First-principles data

LAK on r²SCAN geometries predicts that an O atom (bonded to 2 In and 1 Ga; 2.81 Å from the defect) at an O vacancy holding two H (charge +2; as one H on metal and a hydroxyl; the missing O was bonded to 3 In and 1 Zn; nearest metals Zn at 1.8 Å, In at 2.1 Å, In at 2.4 Å, In at 2.4 Å and Ga at 3.8 Å) in amorphous In-Ga-Zn oxide (In:Ga:Zn = 2:1:1) (remark: such values missed their lab check; a learned potential made the glass) has a C_Q (e²qQ/h) of ¹⁷O of 5.09 MHz.
HSE06 on r²SCAN geometries predicts that an O atom (bonded to 2 In and 2 Ga; to 1 In and 2 Ga without the defect; 3.42 Å from the defect) at interstitial H (charge -1; as a hydroxyl; nearest metals Ga at 2.4 Å, In at 2.6 Å, Ga at 2.7 Å, Zn at 2.8 Å and In at 3.3 Å) in InGaZnO4 in the amorphous phase (remark: such values missed their lab check; a learned potential made the glass; it may ionize in a larger cell; metals trap two of the electrons, and in HSE06 such forms are almost never as stable as charge +1) has a C_Q (e²qQ/h) of ¹⁷O of -4.20 MHz.
HSE06 on r²SCAN geometries gives an O atom (bonded to 2 In and 2 Zn; 2.11 Å from the defect) at an O vacancy holding two H (charge +2; as one H on metal and a hydroxyl; the missing O was bonded to 3 In and 1 Zn; nearest metals Zn at 2.1 Å, In at 2.1 Å, In at 2.2 Å, In at 2.7 Å and Zn at 2.8 Å) in non-crystalline In-Zn oxide of metal composition In:Zn = 1:3 (remark: such values missed their lab check; a learned potential made the glass) a C_Q (e²qQ/h) of ¹⁷O of 2.60 MHz.